Au4 Y3 Zn2 in Amm2 by r2SCAN meta-GGA → G 30.2 GPa, elastic modulus (E) 82.3 GPa, Poisson's ratio 0.36, density 10.5 g/cm³, modulus of hydrostatic compression 98.3 GPa, universal elastic anisotropy index 0.50